* CoSc2VN4 (#1): r²SCAN net magnetic moment 0.0 μB/atom
* monazite-type YPO4: r²SCAN net magnetic moment 0.0 μB/atom
* Al2Ge (P-4m2): r²SCAN net magnetic moment 0.0 μB/atom
* RuIrO5 (#2): r2SCAN+rVV10 net magnetic moment 0.0 μB/atom
* Y3MgSn2 (P4/mmm): r²SCAN net magnetic moment 0.0 μB/atom
* GeIr2O6 (#13): r²SCAN (remark: the magnetic order is undecided) net magnetic moment 0.0 μB/atom
* AgCu2PO4 (#63): r2SCAN+rVV10 net magnetic moment 0.0 μB/atom
* YMn2Co3 (#191): r²SCAN net magnetic moment 1.8 μB/atom
* Ni2SnO5 (#10): r2SCAN+U+rVV10 (remark: the magnetic order is undecided) net magnetic moment 0.0 μB/atom
* Hf3V2O8 (#13): r²SCAN net magnetic moment 0.0 μB/atom
* KCuMnF6 (#131): r2SCAN+U net magnetic moment 0.3 μB/atom
* NaCuTe (#62): r2SCAN+rVV10 net magnetic moment 0.0 μB/atom